Computed values

crystal & method & remark & highest phonon wavenumber at q = 0 (without LO–TO splitting) [cm^-1] \\
\hline
orthorhombic calcium bromide & vdW-DF-cx & without LO-TO splitting & 215 \\